Simulation summary

With r2SCAN with HSE06 band edges, we obtain for O vacancy in SrTeO4 (Pbcn) (site 8d at 0.21 0.33 0.13) (remark: further charges may be stable) a unpaired electrons (charge +2) of 0.00, a unpaired electrons (charge +1) of 1 and a unpaired electrons (charge 0) of 0.00.
Calculations on a (102̄) slab of BiMgVO₅ (No. 14) (top layer O, then BiO, O, V, Mg and O, from the bulk band edges) with r2SCAN meta-GGA yield an ionization potential of 7.32 eV.